Calculated properties

HSE03 predicts that a neutral Nb-on-Zr antisite (site 3 of 3) in Zr6NbMoC8 (C2/m) (48-atom cell) has a density of states within about 0.4 eV of the Fermi level of 0.202 states/eV per atom.
PBEsol+DMFT gives a (100)-oriented Sr2MnO3F surface (#129) (5.7 Å slab) (remark: not the ground state) a largest lasting moment of a d shell in the paramagnet of 3.891 μB and a largest instantaneous moment of a d shell of 3.983 μB.
SevenNet-0 (machine-learned potential) gives a (001)-oriented BiSO3F surface (#11) (12.9 Å slab) a surface energy of 0.31 J/m2.
EV93 gives Nb substituting for Zr in ZrZn3 (P63/mmc) (1 in 6) a density of states within about 0.4 eV of the Fermi level of 0.396 states/eV per atom.
r2SCAN predicts that the (11-20) surface of Ca2H3Br (P-3m1) (11.6 Å film) has an electron affinity of 1.00 eV.
r2SCAN gives a V(As)^{×} center (site 2 of 6) in ordered InP0.125As0.75Sb0.125 (#8) (supercell of 32 atoms) a calculated gap between filled and empty levels of 0.000 eV.
PBEsol gives Sr2FeTaO6 (#225) (remark: not the ground state; doubtful: the moment doesn't fit the electron count, so bands are partly filled on this k-mesh) a density of states within about 0.4 eV of the Fermi level of 0.197 states/eV per atom, a spin polarisation near the Fermi level of -3.11 % and a largest spin moment on one atom of 3.801 μB.
MACE-MPA-0 (machine-learned potential) gives a C(S) center in Cu3AsS4 (#121) (1 out of 16) a substitution energy of 3.06 eV.